Simulation summary

ordered SrSe<sub>0.2</sub>S<sub>0.8</sub> (space group C2/m), Se on the S site, Wyckoff 4i, x = 0.4, y = 0, z = 0.1, growth conditions giving the defect its lowest formation energy by r2SCAN+rVV10 with HSE06 band edges -> formation energy with the Fermi level at midgap 0.04 eV